Within PBEsol, the band of the Ta-O stretch of OH bonded to Hf and Ta (one mode per cell) at the reacting site after the step Ta-O-H* + HfCl4 → Ta-O-HfCl3* + HCl (earlier: TaCl5 binds at O-H and loses Cl as HCl, then H2O replaces the grafted group's Cl with OH, releasing HCl (four times)) on α-cristobalite SiO2(101) surface with 4.9 single silanol groups per nm² (1.6 nm² supercell) (remark: not checked against measurements; the product may have lower forms) is found to have a per-cell infrared absorption intensity for light polarized normal to the surface of 75 km/mol. Within r2SCAN+rVV10, the band of the rock of CH3 bonded to three Mo (the higher in wavenumber of 2 such; one mode per cell) at the reacting site after the step NMe2* → NMe* + CH3* (earlier: NMe2 is adsorbed alone) on clean Mo(110) surface (1.1 nm² supercell) (remark: not checked against measurements; the product may have lower forms) is found to have a per-cell infrared absorption intensity for light polarized normal to the surface of 0.0 km/mol. Within rev-vdW-DF2, the band of the antisymmetric C-H stretch of CH3 bonded to Ir (2 modes per cell) at the reacting site before the step Me* → CH2* + H* (earlier: Me is adsorbed alone) on clean Ir(111) surface (1.0 nm² supercell) (remark: not checked against measurements) is found to have a per-cell infrared absorption intensity for light polarized normal to the surface of 0.0 km/mol. The band of the Ge-B stretch of BH2 bonded to Ge and Si (mixed with the bend of SiH bonded to B and two Si; skeletal bend at SiH bonded to B and two Si; the lower in wavenumber of 2 such; one mode per cell) at the reacting site after the step BH3(g) → BH2* + H* (at the two atoms of one dimer (bare Si and bare Ge)) on Si(001)-2×1 with adsorbed H on all spectator sites (2.4 nm² supercell) was studied in PBEsol (remark: not checked against measurements; other bonds also changed, which the equation doesn't show; the product may have lower forms), where its per-cell infrared absorption intensity for light polarized normal to the surface equals 0.2 km/mol. The band of the bend of OH bonded to Si (mixed with the Si-O stretch of OH bonded to Si; the lower in wavenumber of 2 such; one mode per cell) at the reacting site after the step O-H* + HfCl4 → O-HfCl3* + HCl on β-Si3N4(0001) with 6.0 OH and 6.0 NH per nm² (1.5 nm² cell) was studied in PBEsol (remark: not checked against measurements; the product may have lower forms), where its per-cell infrared absorption intensity for light polarized normal to the surface equals 23 km/mol. Within PBEsol, the band of the antisymmetric C-H stretch of CH2 bonded to two C (mixed with the symmetric C-H stretch of CH3 bonded to C; one mode per cell) at the reacting site after the step O-H* + Ru(EtCp)2 → O-Ru(EtCp)* + EtCpH on α-Al2O3(0001) (hydroxylated, bridging OH: 15.3 nm⁻²) (1.4 nm² supercell) (remark: not checked against measurements; the product may have lower forms; rough, from few k-points) is found to have an IR intensity per cell summed over both in-plane directions of 27 km/mol. The band of the up-and-down vibration of H bonded to three Ru (mixed with the in-plane vibration of H bonded to three Ru; 3 modes per cell) at the reacting site before the step SiH2* → SiH* + H* (earlier: SiH4 dissociates at its bond to H, then the fragment gives H to the face) on clean Ru(0001) surface (1.0 nm² supercell) was studied in r2SCAN+rVV10 (remark: not checked against measurements; one H had left the Si atom beforehand, which the equation doesn't show), where its per-cell infrared absorption intensity for light polarized normal to the surface equals 0.0 km/mol. Within PBEsol, the band of the O-H stretch of OH bonded to Hf and Mo (one mode per cell) at the reacting site after the step O-H* + MoO2Cl2 → O-MoO2Cl* + HCl on amorphous HfO2 surface model (OH coverage = 6.7 nm⁻²) (1.2 nm² supercell) (remark: not checked against measurements; one small patch, and a learned potential made the glass; the product may have lower forms; rough, from few k-points) is found to have an IR intensity per cell summed over both in-plane directions of 170 km/mol.